First-principles data

We ran r2SCAN+U on Ba3NiO4 (R-3) and found that its calculated minimum vertical gap between the valence and conduction bands is 2.32 eV.